DFT results

[revPBE0] LiGaSi [F-43m]: theoretical largest Eg near the Fermi energy = 1.222 eV, theoretical ε(lowest unoccupied) − ε(highest occupied) = 1.222 eV
[r2SCAN0] cubic Y-Cu-In compound YCu4In [F-43m], Al-for-In substitution, substituted fraction x = 1/4: theoretical largest Eg near the Fermi energy = 0.566 eV, theoretical ε(lowest unoccupied) − ε(highest occupied) = 0.566 eV